{"formula": "Y₂PS", "sg": "P4/mmm", "xc": "r2SCAN", "L*": 46, "CIELAB a* (+ red, − green)": -7, "CIELAB b*": -12, "chroma in the CIE L*a*b* colour space": 14}
{"formula": "YPt₄Au", "sg": "F-43m", "xc": "r2SCAN", "L*": 79, "CIELAB a* (+ red, − green)": -4, "CIELAB b*": -3, "chroma in the CIE L*a*b* colour space": 5}
{"formula": "CoRhAl₂", "sg": "P4/mmm", "xc": "r2SCAN", "L*": 76, "CIELAB a* (+ red, − green)": -1, "CIELAB b*": 3, "chroma in the CIE L*a*b* colour space": 3}
{"formula": "Ba₄O₃", "sg": "R-3m", "xc": "r2SCAN+rVV10", "L*": 37, "CIELAB a* (+ red, − green)": 20, "CIELAB b*": -5, "chroma in the CIE L*a*b* colour space": 21}
{"formula": "SmNi₂Ge₂", "sg": "I4/mmm", "xc": "r2SCAN", "L*": 68, "CIELAB a* (+ red, − green)": 0.00, "CIELAB b*": -3, "chroma in the CIE L*a*b* colour space": 3}
{"formula": "Fr₅Pt₃N₃", "sg": "P-62m", "xc": "r2SCAN+rVV10", "L*": 65, "CIELAB a* (+ red, − green)": 0.00, "CIELAB b*": 2, "chroma in the CIE L*a*b* colour space": 2}
{"formula": "Sc₅Ir₆In", "sg": "Immm", "xc": "r2SCAN", "L*": 77, "CIELAB a* (+ red, − green)": 3, "CIELAB b*": 18, "chroma in the CIE L*a*b* colour space": 19}
{"formula": "Rh₅Cu₂GaB₂", "sg": "P4/mbm", "xc": "r2SCAN", "L*": 77, "CIELAB a* (+ red, − green)": 0.00, "CIELAB b*": 1, "chroma in the CIE L*a*b* colour space": 1}